First-principles data

Calculations on a two-dimensional structure of HfTiPt2Se8 with rMS-RPBEl (remark: doubtful) yield an electron affinity of 4.25 eV.

With GGA-PBEsol, we obtain for the Rb2NiCl5(100) surface in #107 (10.5 Å thick film) an electron affinity of 5.72 eV.

Calculations on the NiAs-type MgTe(11-20) surface in #194 (8.4 Å thick film) with r²SCAN yield an electron affinity of 3.72 eV.

Calculations on the In2Ga2BAs5(100) surface in #119 (4.0 Å thick film) with optB88-vdW yield an electron affinity of 4.12 eV.

Calculations on the Si2CGe(100) surface in #5 (6.9 Å thick film) with rMS-RPBEl yield an electron affinity of 4.33 eV.

With r2SCAN+rVV10, we obtain for selenium on the sulfur site (Se(S)) in a sheet of In2TeS (site fraction 1/9) (remark: doubtful) an electron affinity of 4.59 eV.

Calculations on the (100) surface of BiPO4 in Cmcm (10.5 Å film) with PBEsol+D3(BJ) yield an electron affinity of 4.10 eV.

Calculations on the Cs2MgCl4(100) surface in #139 (10.1 Å thick film) with MS-PBEl yield an electron affinity of 0.97 eV.

With HSE, we obtain for the CdZnS2(010) surface in #26 (6.9 Å thick film) an electron affinity of 3.50 eV.

With r2SCAN+rVV10, we obtain for Hg substituting for Au in a sheet of SnAu2F8 (1 in 6) an electron affinity of 7.81 eV.

Calculations on the SrMgIrO6(11-20) surface in #149 (10.4 Å thick film) with HSE yield an electron affinity of 5.37 eV.

With HSE, we obtain for the (10-10) surface of LiF2H in R-3m (5.2 Å film) an electron affinity of 1.78 eV.

With GGA-PBEsol, we obtain for the Ga3AlP2Sb2(11-20) surface in #160 (8.2 Å thick film) an electron affinity of 4.11 eV.

Calculations on the Rb2AgAuH6(100) surface in #139 (8.7 Å thick film) with HISS yield an electron affinity of 1.78 eV.

With rMS-RPBEl, we obtain for the CsNaPH(11-20) surface in #156 (15.2 Å thick film) an electron affinity of 1.37 eV.

Calculations on the Ba2HgO2Br2(010) surface in #12 (10.6 Å thick film) with HSE yield an electron affinity of 1.57 eV.

Calculations on the Mg2AgGaS4(100) surface in #121 (14.2 Å thick film) with GGA-PBEsol yield an electron affinity of 4.82 eV.

Calculations on a two-dimensional structure of CaZnAsCl with HSE yield an electron affinity of 3.47 eV.

Calculations on selenium on the sulfur site (Se(S)) (site 2 of 2) in a sheet of W3MoS4Te4 (site fraction 1/12) with BEEF-vdW yield an electron affinity of 4.06 eV.

Calculations on the Al2SiS(110) surface in #122 (15.7 Å thick film) with SCAN+rVV10 yield an electron affinity of 4.44 eV.

Calculations on the In2AlNP2(010) surface in #44 (7.9 Å thick film) with HLE16 yield an electron affinity of 5.04 eV.

With HSE, we obtain for Zn substituting for P in a sheet of AgP2VS6 (1 in 4) (remark: not the ground state) an electron affinity of 5.73 eV.

Calculations on the (100) surface of Mg3Hg2Se5 in I-4m2 (4.3 Å film) with r2SCAN+rVV10 yield an electron affinity of 3.79 eV.

With HSE, we obtain for the (001) surface of BaCrO4 in Cmcm (7.9 Å film) an electron affinity of 3.66 eV.

With GGA-PBEsol, we obtain for the Al5P2As2Sb(11-20) surface in #160 (4.0 Å thick film) an electron affinity of 3.80 eV.

With GGA-PBEsol, we obtain for the NaAg2AsO4(100) surface in #121 (9.9 Å thick film) an electron affinity of 4.96 eV.

Calculations on the In3Ga2P5(100) surface in #44 (8.0 Å thick film) with r²SCAN yield an electron affinity of 3.98 eV.

Calculations on the LiMnIrO6(11-20) surface in #149 (10.0 Å thick film) with HISS (remark: doubtful: this k-mesh is coarse for a metal) yield an electron affinity of 6.40 eV.

With r²SCAN, we obtain for the (100) surface of La2GeS5 in Pbam (3.9 Å film) an electron affinity of 5.15 eV.

With sX-LDA, we obtain for the GaAl2N3(10-10) surface in #157 (9.4 Å thick film) an electron affinity of 3.19 eV.

With r²SCAN, we obtain for the CdHg4Se2Te3(100) surface in #119 (6.8 Å thick film) an electron affinity of 4.48 eV.

Calculations on the Hf3N4(11-20) surface in #166 (8.5 Å thick film) with mTASK yield an electron affinity of 0.35 eV.